Compound & Symmetry & Case & Functional & Remark & Result \\
\hline
LiCuAl2Se4 & I-4 & - & PET-MAD-S 1.6 (machine-learned potential) & - & elastic stiffness c44 33.86 GPa; Poisson's ratio (Voigt–Reuss–Hill average) 0.293; polycrystalline longitudinal sound velocity 4.533 km/s; transverse sound velocity v$_{t}$ of the polycrystalline aggregate 2.452 km/s; elastic-constant Debye temperature T$_{D}$ 289.4 K \\
SrTiPt & P4/nmm & - & DFT-PBEsol & - & enthalpy of formation -0.6 eV/atom \\
Li$_{2}$Pd$_{3}$Zn & P4/mmm & - & DFT-PBEsol & - & elastic stiffness c33 149.3 GPa; elastic stiffness c44 59.67 GPa; Poisson's ratio (Voigt–Reuss–Hill average) 0.301; polycrystalline longitudinal sound velocity 4.470 km/s; transverse sound velocity v$_{t}$ of the polycrystalline aggregate 2.385 km/s; elastic-constant Debye temperature T$_{D}$ 337.1 K \\
Sr2TeI2 & P-3m1 & - & DFT (LDA) & - & volume 39 A^3/atom \\
ZrPbO$_{4}$ & I4$_{1}$md & - & DFT-PBEsol & - & lowest q = 0 optical phonon frequency ν$_{opt}$ (minus sign if imaginary) 42.56 cm-1 \\
La$_{2}$MnCo$_{3}$Ge$_{4}$ & C222 & - & DFT-PBEsol & doubtful & Poisson's ratio (Voigt–Reuss–Hill average) 0.269; polycrystalline longitudinal sound velocity 4.970 km/s; transverse sound velocity v$_{t}$ of the polycrystalline aggregate 2.796 km/s; elastic-constant Debye temperature T$_{D}$ 361.7 K \\
K$_{4}$AuCl$_{3}$ & Pm$\bar{3}$m & - & DFT (r2SCAN) & - & lowest q = 0 optical phonon frequency ν$_{opt}$ (minus sign if imaginary) 29.72 cm-1 \\
Lu$_{3}$GaN & Pm$\bar{3}$m & fixed Sc$_{3}$GaN cell & DFT (r2SCAN) & - & bulk resistivity at room temperature 20 uOhm cm \\